At the DFT-r2SCAN level, a Ga atom (bonded to 4 O; 2.96 Å from the defect) at an O vacancy (charge 0; the missing O was bonded to 3 Ga; nearest metals Ga at 1.4 Å, Ga at 1.7 Å, Ga at 2.3 Å, Ga at 3.0 Å and Ga at 3.6 Å) in amorphous-phase Ga2O3 (remark: such values missed their lab check; a learned potential made the glass; the sign means little, as η is near 1) shows a gallium-71 quadrupolar coupling C_Q of 15.3 MHz and an EFG asymmetry parameter η of 0.92.

According to LAK on r2SCAN geometries, a Ga atom (neighbours O at 1.79, 1.80, 1.89 and 1.91 Å; nearest metal In at 2.80 Å; 2.71 Å from the defect) at an O vacancy (charge +2; the missing O was bonded to 3 Ga; nearest metals Ga at 2.4 Å, Ga at 2.7 Å, Ga at 2.9 Å, Ga at 3.3 Å and Ga at 3.5 Å) in a-In–Ga–Zn–O with cation ratio In:Ga:Zn = 1:4:1 (remark: such values missed their lab check; a learned potential made the glass) has a gallium-71 quadrupolar coupling C_Q of -23.6 MHz and an EFG asymmetry parameter η of 0.43.

According to HSE06 on r2SCAN geometries, a Ga atom (bonded to 4 O; 3.32 Å from the defect) at interstitial H (charge -1; as H on metal; nearest metals In at 1.8 Å, In at 2.1 Å, In at 3.1 Å, Ga at 3.3 Å and Ga at 3.3 Å) in amorphous indium gallium oxide with an atomic In:Ga ratio of 1:1 (remark: such values missed their lab check; a learned potential made the glass; usually not the lowest form at this charge; includes a lasting rearrangement of the glass) has a gallium-71 quadrupolar coupling C_Q of -8.8 MHz.

According to LAK on r2SCAN geometries, a Ga atom (bonded to 4 O at 1.83 to 1.91 Å) (the lower in coupling of 2 such) in amorphous indium gallium oxide with an atomic In:Ga ratio of 1:5 (defect-free, melt-quenched sample 5) (remark: such values missed their lab check; a learned potential made the glass) has a gallium-71 quadrupolar coupling C_Q of -16.3 MHz.

At the DFT-r2SCAN level, a Ga atom (bonded to 4 O; 3.01 Å from the defect) at an O vacancy holding two H (charge 0; as two H on metals; the missing O was bonded to 3 Ga; nearest metals Ga at 1.7 Å, Ga at 1.9 Å, Ga at 2.1 Å, Zn at 2.9 Å and Ga at 3.0 Å) in amorphous gallium zinc oxide with an atomic Ga:Zn ratio of 5:1 (remark: such values missed their lab check; a learned potential made the glass) shows a gallium-71 quadrupolar coupling C_Q of 17.2 MHz and an EFG asymmetry parameter η of 0.22.

According to HSE06 on r2SCAN geometries, a Ga atom (bonded to 5 O; 3.90 Å from the defect) at interstitial H (charge -1; as H on metal; nearest metals Ga at 1.6 Å, Ga at 2.3 Å, Ga at 2.5 Å, Ga at 2.7 Å and Ga at 3.0 Å) in amorphous In-Ga-Zn oxide (In:Ga:Zn = 2:3:1) (remark: such values missed their lab check; a learned potential made the glass; usually not the lowest form at this charge) has a gallium-71 quadrupolar coupling C_Q of -11.8 MHz.

At the LAK on r2SCAN geometries level, a Ga atom (bonded to 5 O; 2.15 Å from the defect) at an O vacancy holding one H (charge -1; as H on metal; the missing O was bonded to 1 Ga and 3 Zn; nearest metals Zn at 1.7 Å, Zn at 1.9 Å, Ga at 2.2 Å, Zn at 2.6 Å and Ga at 3.2 Å) in amorphous Ga-Zn oxide (Ga:Zn = 1:1) (remark: such values missed their lab check; a learned potential made the glass; metals trap two of the electrons) shows a gallium-71 quadrupolar coupling C_Q of -4.6 MHz.

At the DFT-r2SCAN level, a Ga atom (bonded to 5 O; 3.11 Å from the defect) at interstitial H (charge -1; as H on metal; nearest metals Ga at 1.5 Å, Ga at 1.9 Å, Ga at 2.8 Å, In at 3.0 Å and Ga at 3.1 Å) in amorphous In-Ga oxide (In:Ga = 1:2) (remark: such values missed their lab check; a learned potential made the glass; usually not the lowest form at this charge) shows a gallium-71 quadrupolar coupling C_Q of -18.4 MHz and an EFG asymmetry parameter η of 0.71.

At the LAK on r2SCAN geometries level, a Ga atom (bonded to 4 O; 3.14 Å from the defect) at interstitial H (charge +1; as a hydroxyl; nearest metals Ga at 2.4 Å, Zn at 2.4 Å, Ga at 2.6 Å, Ga at 3.1 Å and Ga at 3.3 Å) in amorphous Ga-Zn oxide (Ga:Zn = 2:1) (remark: such values missed their lab check; a learned potential made the glass; the sign means little, as η is near 1) shows a gallium-71 quadrupolar coupling C_Q of -13.5 MHz.

At the LAK on r2SCAN geometries level, a Ga atom (bonded to 5 O; 3.87 Å from the defect) at an O vacancy holding two H (charge 0; as two H on metals; the missing O was bonded to 2 Ga and 1 Zn; nearest metals Ga at 1.7 Å, Zn at 2.6 Å, Ga at 2.6 Å, Ga at 3.1 Å and Ga at 3.1 Å) in a-In–Ga–Zn–O with cation ratio In:Ga:Zn = 1:2:1 (remark: such values missed their lab check; a learned potential made the glass; includes a lasting rearrangement of the glass) shows a gallium-71 quadrupolar coupling C_Q of 14.4 MHz.

According to HSE06 on r2SCAN geometries, a Ga atom (bonded to 5 O; to 4 O without the defect; 3.13 Å from the defect) at interstitial H (charge +1; as a hydroxyl; nearest metals Zn at 2.4 Å, Zn at 2.5 Å, Zn at 2.5 Å, In at 2.6 Å and In at 3.0 Å) in amorphous In-Ga-Zn oxide (In:Ga:Zn = 2:1:2) (remark: such values missed their lab check; a learned potential made the glass; includes a lasting rearrangement of the glass) has a gallium-71 quadrupolar coupling C_Q of -23.0 MHz.

According to r2SCAN with semicore states, a Ga atom (bonded to 4 O at 1.82 to 1.93 Å) in a-In–Ga–Zn–O with cation ratio In:Ga:Zn = 3:1:1 (defect-free, melt-quenched sample 7) (remark: such values missed their lab check; a learned potential made the glass) has a gallium-71 quadrupolar coupling C_Q of -17.3 MHz.

According to HSE06 on r2SCAN geometries, a Ga atom (bonded to 5 O; 3.72 Å from the defect) at an O vacancy with one H 2.8 Å away (charge -1; as H on metal; the missing O was bonded to 2 In and 2 Ga; the metals nearest to the vacant site are In at 1.8 Å, Ga at 1.9 Å, In at 2.2 Å, Ga at 2.5 Å and Ga at 3.6 Å) in amorphous In-Ga oxide (In:Ga = 2:1) (remark: such values missed their lab check; a learned potential made the glass; metals trap two of the electrons, and in HSE06 such forms are almost never as stable as charge +1; includes a lasting rearrangement of the glass) has a gallium-71 quadrupolar coupling C_Q of -5.9 MHz.

According to LAK on r2SCAN geometries, a Ga atom (bonded to 4 O at 1.80 to 1.89 Å) in amorphous In-Ga oxide (In:Ga = 3:1) (defect-free, quenched sample 5) (remark: such values missed their lab check; a learned potential made the glass) has a gallium-71 quadrupolar coupling C_Q of 21.7 MHz.

According to HSE06 on r2SCAN geometries, a Ga atom (bonded to 4 O; 3.47 Å from the defect) at interstitial H (charge -1; as a hydroxyl; nearest metals Zn at 2.2 Å, Zn at 2.4 Å, Ga at 2.4 Å, Zn at 2.7 Å and Zn at 2.8 Å) in amorphous In-Ga-Zn oxide (In:Ga:Zn = 1:3:6) (remark: such values missed their lab check; a learned potential made the glass; metals trap two of the electrons, and in HSE06 such forms are almost never as stable as charge +1; includes a lasting rearrangement of the glass) has a gallium-71 quadrupolar coupling C_Q of 16.5 MHz.

According to HSE06 on r2SCAN geometries, a Ga atom (bonded to 4 O; 3.88 Å from the defect) at interstitial H (charge -1; as a hydroxyl; nearest metals Ga at 2.4 Å, Zn at 2.4 Å, Zn at 2.5 Å, Zn at 2.6 Å and Zn at 2.7 Å) in amorphous Ga-Zn oxide (Ga:Zn = 1:2) (remark: such values missed their lab check; a learned potential made the glass; metals trap two of the electrons, and in HSE06 such forms are almost never as stable as charge +1) has a gallium-71 quadrupolar coupling C_Q of -20.5 MHz.

According to LAK on r2SCAN geometries, a Ga atom (neighbours O at 1.85, 1.86 and 1.91 Å; H at 1.55 Å; nearest metal Zn at 2.96 Å; 1.55 Å from the defect) at an O vacancy holding two H (charge 0; as one H on metal and a hydroxyl; the missing O was bonded to 2 In and 1 Ga; nearest metals Ga at 1.9 Å, In at 2.3 Å, In at 2.5 Å, Zn at 3.2 Å and Zn at 3.8 Å) in a-In–Ga–Zn–O with cation ratio In:Ga:Zn = 5:1:6 (remark: such values missed their lab check; a learned potential made the glass; it may ionize in a larger cell) has a gallium-71 quadrupolar coupling C_Q of -26.0 MHz and an EFG asymmetry parameter η of 0.35.

At the HSE06 on r2SCAN geometries level, a Ga atom (bonded to 4 O; to 5 O without the defect; 2.90 Å from the defect) at interstitial H (charge +1; as a hydroxyl; nearest metals Ga at 2.5 Å, In at 2.6 Å, In at 2.7 Å, In at 2.8 Å and In at 2.8 Å) in a-In–Ga–Zn–O with cation ratio In:Ga:Zn = 3:2:1 (remark: such values missed their lab check; a learned potential made the glass) shows a gallium-71 quadrupolar coupling C_Q of -27.8 MHz.

At the LAK on r2SCAN geometries level, a Ga atom (bonded to 4 O; to 5 O without the defect; 3.44 Å from the defect) at an O vacancy holding one H (charge -1; as H on metal; the missing O was bonded to 2 Ga and 1 Zn; nearest metals Ga at 1.5 Å, Ga at 1.6 Å, Zn at 2.0 Å, Ga at 3.5 Å and Zn at 3.5 Å) in a-In–Ga–Zn–O with cation ratio In:Ga:Zn = 1:3:2 (remark: such values missed their lab check; a learned potential made the glass; metals trap two of the electrons, and in HSE06 such forms are almost never as stable as charge +1; the sign means little, as η is near 1) shows a gallium-71 quadrupolar coupling C_Q of -19.9 MHz.

According to LAK on r2SCAN geometries, a Ga atom (bonded to 4 O; 3.93 Å from the defect) at two interstitial H from a split H2 (charge 0; as one H on metal and a hydroxyl; the metals nearest to either H are Zn at 1.7 Å, Zn at 1.7 Å, Zn at 2.3 Å, Ga at 2.4 Å and Ga at 2.6 Å) in InGaZnO4 in a low-density amorphous state at 5.53 g/cm³ (remark: such values missed their lab check; a learned potential made the glass) has a gallium-71 quadrupolar coupling C_Q of 19.2 MHz.